SnPtS2Se2 (space group P2/m), neutral sulfur-on-selenium antisite, 24-atom cell, from the pure elements / PBE+D3(BJ) / formation energy -0.15 eV